Calculated properties

Within r2SCAN+rVV10, Rb2Na4Co2O5 in P42/mnm is found to have a heat of formation of -1.41 eV per atom.
Within r²SCAN, MgRh2P in Pnma is found to have a heat of formation of -0.79 eV per atom.
CoPO4 in Cc was studied in r2SCAN+U+rVV10, where its heat of formation equals -1.83 eV per atom.
Within r2SCAN+rVV10, Sc2Si in Pnma is found to have a heat of formation of -0.67 eV per atom.
In2BiSe in P-3m1 was studied in r2SCAN+rVV10, where its heat of formation equals -0.25 eV per atom.
Within r²SCAN, Ca3VO6 in R-3 is found to have a heat of formation of -2.79 eV per atom.
AgAlCr4S8 in F-43m was studied in HSE, where its heat of formation equals -1.02 eV per atom.
Within r²SCAN, LaNi2GeH in Cmcm is found to have a heat of formation of -0.59 eV per atom.
Within r2SCAN+rVV10, Rb2KAlO3 in C2/m is found to have a heat of formation of -2.19 eV per atom.
Within r²SCAN, Ta2Ga in I4/mcm is found to have a heat of formation of -0.30 eV per atom.
Li5Fe5Cr2O12 in C2 was studied in r²SCAN, where its heat of formation equals -1.97 eV per atom.
Within GGA-PBEsol, MnFe2Al3 in P4/mmm is found to have a heat of formation of -0.29 eV per atom.
SnVO4 in Cmmm was studied in r²SCAN, where its heat of formation equals -2.22 eV per atom.
CaLaMgSbO6 in P21 (no spin) was studied in r²SCAN, where its heat of formation equals -2.87 eV per atom.
Within r²SCAN, B2 ZrZn is found to have a heat of formation of -0.33 eV per atom.
Within rev-vdW-DF2, Bi2SeS2 in R-3m is found to have a heat of formation of -0.38 eV per atom.